| compound | case | method | remark | result |
|---|---|---|---|---|
| tetragonal BTO | Pd<sub>Ba</sub> | DD-RSH-CAM | the perfect host is probably unstable at 0 K; less sure for a partly filled d or f shell | transition level above valence band (-1/-2) 3.98 eV; transition level below conduction band (-1/-2) 0.33 eV |
| bare diamond(100), with symmetric dimers (2×1) | C atom (in CH3O; bonded to 3 H and O) of reacted MeOH (split into CH3O (on C) and H (on C)), coverage 0.99 per nm² | r2SCAN+rVV10 | other products may be lower | shortest bond length C-H 1.09 Å; longest bond length C-H 1.10 Å; bond length C-O 1.42 Å; height above the adsorbate-free surface's top heavy atom 2.3 Å |
| non-crystalline In–Ga–Zn oxide with [In]:[Ga]:[Zn] = 5:1:6 | H atom (neighbours Zn at 1.66 Å (which has 3 O), Zn at 1.79 Å (4 O); nearest O at 2.59 and 2.77 Å) at interstitial H (charge -1; as H on metal; nearest metals Zn at 1.7 Å, Zn at 1.8 Å, Zn at 2.9 Å, Zn at 2.9 Å and In at 3.1 Å) | LAK on r2SCAN geometries | such values missed their lab check, which had only other elements; a learned potential made the glass; usually not the lowest form at this charge | quadrupole coupling C_Q of ²H 0.060 MHz; field-gradient asymmetry η 0.30 |
| a-Ga-Zn-O (cation ratio Ga:Zn = 1:2) | Zn atom (bonded to 4 O; 3.13 Å from the defect) at an O vacancy holding one H (charge -1; as H on metal; the missing O was bonded to 1 Ga and 3 Zn; nearest metals Ga at 1.8 Å, Zn at 2.1 Å, Zn at 2.2 Å, Zn at 2.8 Å and Zn at 3.2 Å) | HSE06 on r2SCAN geometries | such values missed their lab check; a learned potential made the glass; metals trap two of the electrons, and in HSE06 such forms are almost never as stable as charge +1; the sign means little, as η is near 1 | quadrupole coupling C_Q of ⁶⁷Zn -19.0 MHz |
| near-interfacial H_i defect in an a-La<sub>2</sub>O<sub>3</sub>/a-SiO<sub>2</sub> stack | site in a-SiO<sub>2</sub> at 4.2 Å from interface no. 1, bound to 1 O in the +1 state and to 1 Si in the -1 state | TASK | one site in one model; a metastable level in HSE06; its depth differs with its charge; the same calculation in HSE06 missed its lab check | transition level above valence band of amorphous La2O3 (0/-1) 1.72 eV |
| reaction MoH2Cp2* + H* → MoH2(Cp)* + CpH* on Mo/N-terminated β-Mo2N(001) | - | harmonic transition-state theory on RPBE//rev-vdW-DF2 | an adsorbate's ring lies on the surface, and has nearly left its metal; the saddle is only one stage's, and another may be higher; DFT didn't follow the whole path | log10 of the forward rate constant in s⁻¹ (200 °C, per site at unit coverages) -2.4; log10 of the forward rate constant in s⁻¹ (300 °C, per site at unit coverages) 0.3; log10 of the forward rate constant in s⁻¹ (400 °C, per site at unit coverages) 2.3 |
| 6-layer stack of BN in Ab Ca Ab Bc Ca Ab stacking | atomic planes listed from the bottom, A/B/C for anions and a/b/c for cations | LDA | not checked against measurements | mean electrostatic potential at layer 2's atoms minus layer 1's (from the bottom) -126.4 mV; mean electrostatic potential at layer 3's atoms minus layer 2's (from the bottom) 142.6 mV; mean electrostatic potential at layer 4's atoms minus layer 3's (from the bottom) 147.7 mV; mean electrostatic potential at layer 5's atoms minus layer 4's (from the bottom) 147.8 mV; mean electrostatic potential at layer 6's atoms minus layer 5's (from the bottom) 131.4 mV |
| tetragonal (P42/nmc) HfO<sub>2</sub>:Gd with Gd at a cation-site fraction of 6.25% and compensating V_O at an O-site fraction of 1.56% | film constrained in plane to the (001) net of the polar phase, biaxially strained by -2%, own lowest-energy orientation, alloy modeled by one Hf<sub>30</sub>Gd<sub>2</sub>O<sub>63</sub> SQS | r2SCAN | the same calculation in r2SCAN+rVV10 missed its lab check | energy relative to the polar Pca21 film 39.5 meV per formula unit |
| HfF<sub>4</sub>(100) | reaction Hf(OiPr)3* + F* → Hf vacancy + HfF(OiPr)3(g) at a top Hf atom (originally bonded to 6 F), 1.52 nm² slab cell | RPBE//r2SCAN+rVV10 | not checked against measurements; a state may be metastable | desorption energy of the etch product -0.41 eV |
| gaseous SiH2(NHtBu)2 | name: bis(tert-butylamino)silane (BTBAS) | G0W0@ωB97X-D3(BJ)//ωB97X-D3(BJ) | - | binding energy of occupied level 1 (counted from the highest, with levels of like energy grouped) 8.6 eV; binding energy of occupied level 2 (counted from the highest, with levels of like energy grouped) 9.1 eV; binding energy of occupied level 3 (counted from the highest, with levels of like energy grouped) 11.5 eV; binding energy of occupied level 4 (counted from the highest, with levels of like energy grouped) 11.7 eV; binding energy of occupied level 5 (counted from the highest, with levels of like energy grouped) 12.1 eV; binding energy of occupied level 6 (counted from the highest, with levels of like energy grouped) 12.3 eV |
| SiO2 on relaxed Si0.25Ge0.75(001) | Ge atom (bonded to 2 Si at 2.41 Å and 1 Ge at 2.48 Å; 0.0 Å from the defect's centre; 0.9 Å into the Si0.25Ge0.75 from the interface) at a Ge dangling bond (backed by two Si and one Ge) (charge 0; spin moment 1 μB; 0.9 Å into the Si0.25Ge0.75 from the interface) in a stack | HSE06 | one small model of the interface; the alloy is an ordered stand-in | intrinsic-atomic-orbital (IAO) charge of Ge (ground state) -0.12 e |
| aqueous-phase peracetic acid oxidation of the Si-Ge bond in a SiF<sub>3</sub>-Ge(GeH<sub>3</sub>)<sub>3</sub> cluster representing SiGe | 1 M etchant, +3 explicit H2O, multi-step oxidation | LC-ωPBE-D3(BJ)/SMD//B3LYP-D4 | this method missed its lab check | Gibbs energy of the product complex relative to the separated reactants (25 °C) -440.5 kJ/mol |